| Formula | Space group | Functional | Result |
|---|---|---|---|
| SrRuZnH6 | F-43m | r²SCAN, static, by perturbation theory | static Kurtz–Perry effective NLO coefficient dKP 21.42 pm/V; max. static d_eff (all polarizations parallel) 29.27 pm/V |
| orthorhombic Sn3In5 | Cmcm | r2SCAN | square root of the Fermi-surface average of v_F² 8.05 10⁵ m/s; intermediate-to-minimum plasma frequency ratio 3.3 |